- α-SnO [P4/nmm, no. 129], Si interstitial: r2SCAN+rVV10 with HSE06 band edges (remark: a lower state may be missing; this method missed its lab check) highest stable charge state 2 e
- MgZnO2 [Pmc21], interstitial Au, an ordered alloy: HSE06 (remark: a lower state may be missing; a further charge may be stable; a charge may not be stable; this method missed its lab check) highest stable charge state 2 e
- B-Nb2O5 [C2/c], interstitial K: DD-RSH-CAM (remark: a lower state may be missing; a further charge may be stable; this method missed its lab check) highest stable charge state 1 e, lowest stable charge state 0.00 e
- Zn4SeS3 [P-43m, no. 215], Ge on the Zn site, chemically ordered alloy: DD-RSH-CAM (remark: a further charge may be stable) highest stable charge state 2 e